First-principles data

[r2SCAN+rVV10] BaAu₂VSe₄ in I222, #23: mean onsite force constant of the barium atoms = 42 N/m, mean onsite force constant of the gold atoms = 97 N/m, mean onsite force constant of the vanadium atoms = 216 N/m, mean onsite force constant of the selenium atoms = 117 N/m
[r2SCAN meta-GGA] CeHf7O16 in P-1: mean onsite force constant of the cerium atoms = 347 N/m, mean onsite force constant of the hafnium atoms = 360 N/m, mean onsite force constant of the oxygen atoms = 216 N/m
[r2SCAN meta-GGA] MgNbOsAl in F-43m: mean onsite force constant of the magnesium atoms = 143 N/m, mean onsite force constant of the niobium atoms = 266 N/m, mean onsite force constant of the osmium atoms = 212 N/m, mean onsite force constant of the aluminum atoms = 143 N/m
[r2SCAN meta-GGA] Hf₅Sn₄ in P6₃/mcm, #193: mean onsite force constant of the hafnium atoms = 146 N/m, mean onsite force constant of the tin atoms = 154 N/m
[r2SCAN meta-GGA] CaCoOS in P6₃mc, #186: mean onsite force constant of the calcium atoms = 116 N/m, mean onsite force constant of the cobalt atoms = 173 N/m, mean onsite force constant of the oxygen atoms = 163 N/m, mean onsite force constant of the sulfur atoms = 135 N/m
[r2SCAN meta-GGA] BaCaSc₂F₁₀ in I4/mmm, #139: mean onsite force constant of the barium atoms = 87 N/m, mean onsite force constant of the calcium atoms = 160 N/m, mean onsite force constant of the scandium atoms = 269 N/m, mean onsite force constant of the fluorine atoms = 110 N/m
[r2SCAN meta-GGA] K₅ScO₄ in Pmmn, #59: mean onsite force constant of the potassium atoms = 50 N/m, mean onsite force constant of the scandium atoms = 332 N/m, mean onsite force constant of the oxygen atoms = 111 N/m
[r2SCAN meta-GGA] SrAlON in Pca2₁, #29: mean onsite force constant of the strontium atoms = 116 N/m, mean onsite force constant of the aluminum atoms = 373 N/m, mean onsite force constant of the oxygen atoms = 136 N/m, mean onsite force constant of the nitrogen atoms = 316 N/m
[r2SCAN meta-GGA] LiAlAs₂O₇ in C2, #5: mean onsite force constant of the lithium atoms = 51 N/m, mean onsite force constant of the aluminum atoms = 289 N/m, mean onsite force constant of the arsenic atoms = 801 N/m, mean onsite force constant of the oxygen atoms = 308 N/m
[r2SCAN meta-GGA] Na₂RuO₃ in C2/c, #15: mean onsite force constant of the sodium atoms = 82 N/m, mean onsite force constant of the ruthenium atoms = 455 N/m, mean onsite force constant of the oxygen atoms = 186 N/m
[r2SCAN meta-GGA] AgZnAsS₃ in Cc, #9: mean onsite force constant of the silver atoms = 41 N/m, mean onsite force constant of the zinc atoms = 95 N/m, mean onsite force constant of the arsenic atoms = 171 N/m, mean onsite force constant of the sulfur atoms = 128 N/m
[r2SCAN meta-GGA] CaBi₂O₄ in C2/m, #12: mean onsite force constant of the calcium atoms = 133 N/m, mean onsite force constant of the bismuth atoms = 222 N/m, mean onsite force constant of the oxygen atoms = 135 N/m
[r2SCAN meta-GGA] Pb₂ZrTiO₆ in P4mm, #99: mean onsite force constant of the lead atoms = 90 N/m, mean onsite force constant of the zirconium atoms = 344 N/m, mean onsite force constant of the titanium atoms = 392 N/m, mean onsite force constant of the oxygen atoms = 167 N/m
[r2SCAN meta-GGA] CaLa₂S₄ in I-42d, #122: mean onsite force constant of the calcium atoms = 65 N/m, mean onsite force constant of the lanthanum atoms = 120 N/m, mean onsite force constant of the sulfur atoms = 89 N/m
[r2SCAN meta-GGA] L12 Ni₃Ge: mean onsite force constant of the nickel atoms = 153 N/m, mean onsite force constant of the germanium atoms = 138 N/m
[r2SCAN+rVV10] InAlAs₂ in R3m, #160: mean onsite force constant of the indium atoms = 150 N/m, mean onsite force constant of the aluminum atoms = 142 N/m, mean onsite force constant of the arsenic atoms = 165 N/m
[r2SCAN meta-GGA] La3Al5S12 in Ia-3d: mean onsite force constant of the lanthanum atoms = 121 N/m, mean onsite force constant of the aluminum atoms = 165 N/m, mean onsite force constant of the sulfur atoms = 131 N/m
[r2SCAN+rVV10] chalcopyrite-ordered InGaAs₂: mean onsite force constant of the indium atoms = 137 N/m, mean onsite force constant of the gallium atoms = 146 N/m, mean onsite force constant of the arsenic atoms = 167 N/m
[r2SCAN meta-GGA] monoclinic NdPO₄: mean onsite force constant of the neodymium atoms = 204 N/m, mean onsite force constant of the phosphorus atoms = 1017 N/m, mean onsite force constant of the oxygen atoms = 337 N/m
[r2SCAN meta-GGA] AgMgF₆ in P-1, #2: mean onsite force constant of the silver atoms = 589 N/m, mean onsite force constant of the magnesium atoms = 159 N/m, mean onsite force constant of the fluorine atoms = 118 N/m
[r2SCAN meta-GGA] AgSiF₆ in P-1, #2: mean onsite force constant of the silver atoms = 191 N/m, mean onsite force constant of the silicon atoms = 578 N/m, mean onsite force constant of the fluorine atoms = 182 N/m
[r2SCAN meta-GGA] KSrNb₂O₆F in Immm, #71: mean onsite force constant of the potassium atoms = 34 N/m, mean onsite force constant of the strontium atoms = 102 N/m, mean onsite force constant of the niobium atoms = 586 N/m, mean onsite force constant of the oxygen atoms = 219 N/m, mean onsite force constant of the fluorine atoms = 89 N/m
[r2SCAN+U] Mg₂FeTaO₆ in R3, #146: mean onsite force constant of the magnesium atoms = 168 N/m, mean onsite force constant of the iron atoms = 248 N/m, mean onsite force constant of the tantalum atoms = 531 N/m, mean onsite force constant of the oxygen atoms = 220 N/m
[r2SCAN+U] NiNb₂O₆ in P321, #150: mean onsite force constant of the nickel atoms = 203 N/m, mean onsite force constant of the niobium atoms = 460 N/m, mean onsite force constant of the oxygen atoms = 218 N/m
[r2SCAN+U] VO₂ in C2/m, #12: mean onsite force constant of the vanadium atoms = 399 N/m, mean onsite force constant of the oxygen atoms = 231 N/m
[r2SCAN+rVV10] Mg2Ga2SeS4 in P-3m1: mean onsite force constant of the magnesium atoms = 92 N/m, mean onsite force constant of the gallium atoms = 175 N/m, mean onsite force constant of the selenium atoms = 105 N/m, mean onsite force constant of the sulfur atoms = 141 N/m
[r2SCAN meta-GGA] Co21Sn2B6 in Fm-3m: mean onsite force constant of the cobalt atoms = 174 N/m, mean onsite force constant of the tin atoms = 196 N/m, mean onsite force constant of the boron atoms = 155 N/m
[r2SCAN meta-GGA] BaSn₄(PO₄)₆ in R-3, #148: mean onsite force constant of the barium atoms = 113 N/m, mean onsite force constant of the tin atoms = 454 N/m, mean onsite force constant of the phosphorus atoms = 1025 N/m, mean onsite force constant of the oxygen atoms = 363 N/m
[r2SCAN meta-GGA] ScV₃O₉ in C2/c, #15: mean onsite force constant of the scandium atoms = 214 N/m, mean onsite force constant of the vanadium atoms = 787 N/m, mean onsite force constant of the oxygen atoms = 258 N/m
[r2SCAN meta-GGA] Tb₃SbO₇ in Cmcm, #63: mean onsite force constant of the terbium atoms = 220 N/m, mean onsite force constant of the antimony atoms = 609 N/m, mean onsite force constant of the oxygen atoms = 203 N/m
[r2SCAN meta-GGA] AgZnAlF6 in P-31c: mean onsite force constant of the silver atoms = 52 N/m, mean onsite force constant of the zinc atoms = 186 N/m, mean onsite force constant of the aluminum atoms = 384 N/m, mean onsite force constant of the fluorine atoms = 137 N/m
[r2SCAN+U] Ca₂MnInO₅ in P2₁, #4: mean onsite force constant of the calcium atoms = 126 N/m, mean onsite force constant of the manganese atoms = 294 N/m, mean onsite force constant of the indium atoms = 281 N/m, mean onsite force constant of the oxygen atoms = 163 N/m